Calculated properties

With r2SCAN with semicore states, we obtain for a Zn atom (bonded to 4 O at 1.91 to 2.03 Å) in InGaZnO4 in a low-density amorphous state at 5.53 g/cm³ (defect-free, melt-quenched sample 7) (remark: such values missed their lab check; a learned potential made the glass; the sign means little, as η is near 1) a quadrupole coupling C_Q of ⁶⁷Zn of -22.6 MHz.